Computed values

Calculations on YFeB2O6 [R-3] with PBEsol+SOC (remark: not the ground state) yield a largest spin moment on one atom of 4.054 μB and a largest orbital moment on one atom, in size of 0.018 μB.
Calculations on SmYO2Br2 [Imma, No. 74] with DFT-PBEsol yield a largest spin moment on one atom of 4.941 μB and an energy of mixing from SmOBr and YOBr in the P4/nmm structure of 15.20 meV/atom.
With MGGAC, we obtain for NiSnO3 [R-3] a largest spin moment on one atom of 1.732 μB.
Calculations on α-oxygen (O) (at a pressure of 1.5 GPa) with HSE06+D3 yield a largest spin moment on one atom of 0.831 μB.